First-principles data

compound; system; functional; remark; V(r = 2 Å) [eV]; V(r = 2.2 Å) [eV]; V(r = 2.4 Å) [eV]
an isolated pair of neutral Ag and Tl atoms; lowest electronic state found, relative to the separate atoms; scalar-relativistic ωB97M-V; "not checked against measurements; lacks spin-orbit coupling, which matters here"; 2.885; 0.009; -1.188